Simulation summary

- Ge1 La2 Si1 Zn2 (C2/m, monoclinic): DFT-LDA (remark: doubtful: it includes the strain energy of another functional's geometry) excess enthalpy over a mechanical mixture of P63/mmc LaZnSi and P63/mmc LaZnGe -0.558 meV atom⁻¹